Computed values

r2SCAN+rVV10 predicts that the reaction [C2H2N3]H* + HfCp(NMe2)3 → [C2H2N3]Hf(C5H5)(NMe2)2* + HNMe2 (HfCp(NMe2)3 = (cyclopentadienyl)tris(dimethylamido)hafnium) at a full inhibitor layer of 1,2,4-triazole (bound by triazole → C2H3N3*; 3.8 per nm²), less one molecule per cell, on bare Ru(0001) (1.57 nm² cell) (remark: not checked against measurements) has a ΔE_rxn (separated reactants → adsorbed products) of -1.78 eV.
r2SCAN+rVV10 predicts that the reaction Ru(EtCp)* + H2 → RuH* + EtCpH on methylated amorphous SiO2 (a model of SiOCH), with 2.8 Si-CH3 and 1.4 OH per nm², carrying the product of O-H* + Ru(EtCp)2 → O-Ru(EtCp)* + EtCpH (surface cell area 1.45 nm²) (remark: not checked against measurements; one patch of a glass that a learned potential made; the precursor's own reaction is doubtful; the slab may have a lower form) has a ΔE_rxn (separated reactants → adsorbed products) of 1.27 eV, a reaction energy including product desorption, relative to the separated reactants of 3.14 eV, a reaction energy from the separated reactants to the separated products, with the surface annealed of 3.03 eV and a ΔE_des (gaseous product) of 1.87 eV.
RPBE//rev-vdW-DF2 gives the reaction Ir(MeCp)(chd)* + O* → Ir(chd)* + cyclo[C(CH3)(O)CHCHCHCH]* on Ir(111) (chd: 1,3-cyclohexadiene) (remark: this method puts whole depositions too far uphill) a ΔEr (each adsorbed species calculated separately) of -1.97 eV.
RPBE//r2SCAN+rVV10 predicts that the ligand transfer O* + NbCl5 → O-NbCl4* + Cl*, which hands Cl to a top Zr atom (originally bonded to 6 O) on clean m-ZrO2(-111) (1.33 nm² supercell) (remark: not checked against measurements; the ligand ends on another atom) has a lowest reaction energy found among the sites, separated reactants to product of -1.18 eV.
rev-vdW-DF2 predicts that NHN* → NH* + N* on W(110) (remark: not checked against measurements) has a ΔEr (each adsorbed species calculated separately) of -2.31 eV.
rev-vdW-DF2 gives the decomposition of adsorbed MoO2I2 to adsorbed MoO2I and adsorbed I on the silicon-terminated (10-11) face of hexagonal MoSi2 (remark: this method puts whole depositions too far uphill; the surface itself rearranges) a ΔEr (each adsorbed species calculated separately) of -0.55 eV.
optB88-vdW//rev-vdW-DF2 gives the reaction SiF3I* → SiF2I* + F* on Si-terminated C49-TiSi2(021) (axes a < c < b) (remark: not checked against measurements; a pose with a barely broken bond is lower) a ΔEr (each adsorbed species calculated separately) of -0.52 eV.
rev-vdW-DF2//r2SCAN+rVV10 predicts that the reaction SiH3CH3(g) + H* → SiH2CH3* + H2(g) (exchange with a surface group; the two bonds swap partners) at a surface Ge atom next to Si on H/Si(001)-(2×1) surface (cell area 2.36 nm²) (remark: not checked against measurements; a state may be no true minimum) has an energy change on going from infinitely separated reactants to surface-bound products, before any desorb of -0.44 eV and an energy of desorption of the volatile reaction product of 0.03 eV.
optB88-vdW//rev-vdW-DF2 gives the reaction cyclo[CH(SiH)CHCHCHCH]* → (Cp)* + SiH* on Ni/Si-terminated NiSi(010) (axes b < a < c) (remark: not checked against measurements) a ΔEr (each adsorbed species calculated separately) of -0.19 eV.
r2SCAN+rVV10//rev-vdW-DF2 gives CH2NH2* dissociation to CH2NH* + H* on Ni-terminated δ-Ni2Si(100) (cell axes ordered b < a < c) (remark: not checked against measurements) a ΔEr (each adsorbed species calculated separately) of 0.12 eV.
rev-vdW-DF2//r2SCAN+rVV10 predicts that the reaction Si-H* + RuCpEt(CO)2 → Si-RuEt(CO)2* + CpH (RuCpEt(CO)2 = dicarbonyl(cyclopentadienyl)(ethyl)ruthenium) on Si(100)-(2×1):H with one H per dimer atom (surface cell area 1.18 nm²) (remark: not checked against measurements) has a ΔE_rxn (separated reactants → adsorbed products) of 0.58 eV, a reaction energy including product desorption, relative to the separated reactants of 1.20 eV and a ΔE_des (gaseous product) of 0.62 eV.
rev-vdW-DF2//r2SCAN+rVV10 gives the reaction O-H* + MoCl5 → O-MoCl4* + HCl at a full inhibitor layer of acetic acid (bound by AcOH + OH* → C2H3O2* + H2O; 4.1 per nm²), less one molecule per cell, on amorphous TiO2 with 4.1 OH per nm² (1.46 nm² cell) (remark: not checked against measurements; one patch of a glass that a learned potential made) a reaction energy including product desorption, relative to the separated reactants of -0.88 eV.
rev-vdW-DF2//r2SCAN+rVV10 gives the reaction MoCl5 → MoCl4* + Cl* at a full inhibitor layer of hexafluoroacetylacetone (enol) (bound by Hhfac → C5HO2F6* + ½ H2; 2.8 per nm²) on TiN(100) (clean surface) (surface cell area 1.78 nm²) (remark: not checked against measurements; a product has no bond to the surface, and might desorb; other bonds change too) a ΔE_rxn (separated reactants → adsorbed products) of -0.70 eV.
r2SCAN+rVV10//rev-vdW-DF2 gives the reaction Co(Cp)* → Co(cyclo[CCHCHCHCH])* + H* on Co(0001) (remark: this method puts whole depositions too far uphill) a ΔEr (each adsorbed species calculated separately) of 0.15 eV.
r2SCAN+rVV10 predicts that the reaction Si-N + H2O → Si-OH + H-N of one molecule with one Si-N bond in hydrogenated amorphous silicon nitride (SiN:H) with 20% H (modelled as Si44N62H26) (at one 1.76 Å bond picked as typical, with the attacked Si bonded to 4 N, and the leaving N to 3 Si at angles of 120° and 122° to the bond) (remark: this method missed its lab check on reaction energies; the glass is a bond-switching model; other bonds change too; the attacked bond doesn't fully break) has a product-state energy with the free molecule plus empty glass as the zero of energy (negative = more stable) of 1.34 eV.
rev-vdW-DF2//r2SCAN+rVV10 gives the reaction N-H* + Ru(EtCp)2 → N-Ru(EtCp)* + EtCpH (Ru(EtCp)2 = bis(ethylcyclopentadienyl)ruthenium) at a full inhibitor layer of acetic acid (bound by AcOH + NH2* → C2H3O2* + NH3; 4.3 per nm²), less one molecule per cell, on non-crystalline Si3N4 with 4.3 surface NH2 and 4.3 surface NH per square nanometer (surface cell area 1.16 nm²) (remark: not checked against measurements; its edge-sharing tetrahedra may be unusually reactive; one patch of a glass that a learned potential made; the separated products may be too high; the slab has a lower form) a reaction energy including product desorption, relative to the separated reactants of 2.57 eV.
HSE06-D3(BJ)//r2SCAN+rVV10 gives the reaction C-H* + Hf(NMe2)4 → C-Hf(NMe2)3* + HNMe2 (ligand exchange on a hydrogen-ended surface) on diamond(111), with one H on each top C atom (0.88 nm² supercell) (remark: not checked against measurements) an E_rxn (separated products vs. separated reactants) of 1.09 eV and a best-site reaction energy including product desorption, from separated reactants to separated products (best of the sites found) of 1.00 eV.
optB88-vdW//rev-vdW-DF2 gives the decomposition of chemisorbed or physisorbed SiF2I to surface-bound SiF2 and I on Co/Si-terminated CoSi(100) (remark: not checked against measurements) a ΔEr (each adsorbed species calculated separately) of 0.19 eV.
ωB97M-V//r2SCAN+rVV10 gives the reaction ethanedithiol → C2H5S2* + H* (by S-H scission; ethanedithiol = 1,2-ethanedithiol) on amorphous Al2O3 with 7.2 OH per nm² (1.11 nm² cell) (remark: not checked against measurements; one patch of a glass that a learned potential made; the slab has a lower form) a ΔE_rxn (separated reactants → adsorbed products) of -0.80 eV.
r2SCAN+rVV10//rev-vdW-DF2 predicts that I atom transfer from adsorbed SiIN(CH3)2 to the Si-terminated TaSi2(10-12) surface, leaving SiN(CH3)2* (remark: not checked against measurements; the surface itself rearranges) has a ΔEr (each adsorbed species calculated separately) of -0.36 eV.
rev-vdW-DF2 on r2SCAN+rVV10 geometries gives the reaction P=O + H2O → P(OH)-OH of one molecule with one P=O bond in Si32P4O74 model of phosphosilicate glass with one phosphorus atom per eight silicon atoms (at one 1.46 Å bond picked as typical, with the attacked P bonded to 4 O, and the double bond's O to 1 P) (remark: the same calculation in r2SCAN+rVV10 missed its lab check on reaction energies; the glass is a bond-switching model) a product-state energy with the free molecule plus empty glass as the zero of energy (negative = more stable) of 0.33 eV.
rev-vdW-DF2 gives the surface reaction Al(CH3)2F* → Al(CH3)2* + F* on the Al-terminated γ-TiAl(110) surface (remark: this method puts whole depositions too far uphill) a ΔEr (each adsorbed species calculated separately) of 0.58 eV.
r2SCAN+rVV10//rev-vdW-DF2 gives the reaction Al(Me-amd)Cl* → Al(Me-amd)* + Cl* on Al-terminated θ-CuAl2(001) (Me-amd: N,N'-dimethylacetamidinate) (remark: this method puts whole depositions too far uphill) a ΔEr (each adsorbed species calculated separately) of 0.54 eV.
rev-vdW-DF2//r2SCAN+rVV10 predicts that the reaction O-[C3H9Si]* + HfCl4 → O-HfCl3* + [C3H9Si]Cl at a full inhibitor layer of (dimethylamino)trimethylsilane (bound by SiMe3(NMe2) + H* → SiC3H9* + C2H7N; 2.7 per nm²) on amorphous WO3 with 4.1 OH per nm² (a model of tungsten's native oxide) (1.46 nm² cell) (remark: not checked against measurements; one patch of a glass that a learned potential made) has a ΔE_rxn (separated reactants → adsorbed products) of 0.99 eV and a reaction energy including product desorption, relative to the separated reactants of 0.19 eV.
rev-vdW-DF2 predicts that SiHF3* → SiHF2* + F* on Rh(111) (remark: not checked against measurements) has a ΔEr (each adsorbed species calculated separately) of 0.69 eV.
RPBE//rev-vdW-DF2 gives the reaction Mo(PhEt)2* → Mo(PhEt)* + PhEt* on Mo(110) (PhEt: ethylbenzene) (remark: this method puts whole depositions too far uphill) a ΔEr (each adsorbed species calculated separately) of -2.56 eV.
r2SCAN+rVV10//rev-vdW-DF2 predicts that the reaction Ir(Me-amd)(CO)2* → Ir(CH3NC(CH3)NCH2)(CO)2* + H* on Al/Ir-terminated IrAl(110) (Me-amd: N,N'-dimethylacetamidinate) (remark: this method puts whole depositions too far uphill) has a ΔEr (each adsorbed species calculated separately) of -0.20 eV.
r2SCAN+rVV10//rev-vdW-DF2 gives the reaction CH3C(O)CHO* → CH3C(CH)O* + O* on Cu(111) (remark: not checked against measurements) a ΔEr (each adsorbed species calculated separately) of 0.16 eV.
rev-vdW-DF2//r2SCAN+rVV10 predicts that the reaction Hf(OiPr)4 → Hf(OiPr)3* + OiPr* (with further changes of bonds; Hf(OiPr)4 = tetraisopropoxohafnium) on Cu2O(100) surface bearing 5.6 bridging OH groups per nm², representing the native oxide of copper (surface cell area 1.43 nm²) (remark: not checked against measurements; other bonds change too) has a ΔE, separated reactants → adsorbed products, annealed surface of -1.26 eV.
optB88-vdW//rev-vdW-DF2 predicts that the reaction RhCp(CO)2* → Rh(CO)2* + (Cp)* on Si-terminated MnP-type RhSi(011) (axes b < a < c) (remark: this method puts whole depositions too far uphill) has a ΔEr (each adsorbed species calculated separately) of -0.94 eV.
optB88-vdW//rev-vdW-DF2 predicts that H atom transfer from adsorbed SiH3OCH3 to the Si-terminated NbSi2(10-12) surface, leaving SiH2OCH3* (remark: not checked against measurements; the surface itself rearranges) has a ΔEr (each adsorbed species calculated separately) of -0.68 eV.
HSE06-D3(BJ)//r2SCAN+rVV10 gives the reaction CBr4(g) → CBr3* + Br* (dissociative adsorption; CBr3 goes to the As atom and Br to the Ga atom) at two bonded surface atoms (bare Ga and bare As) on clean GaAs (111)A substrate with the (2×2) surface structure (1.66 nm² supercell) (remark: not checked against measurements; other bonds change too) an overall reaction energy, from the separated reactants to the product of -1.79 eV.